Fe3F8·2H2O (space group P-1) | r2SCAN+U and HSE06 | static εr 7
CsFeF3 (space group C2/c) | r2SCAN+U and HSE06 | static εr 7
O11 Si4 V2 (space group P-1) | r2SCAN+U and HSE06 | static εr 8
CaZn(TeO3)2 (space group C2/c) | r2SCAN and r2SCAN+rVV10 | static εr 9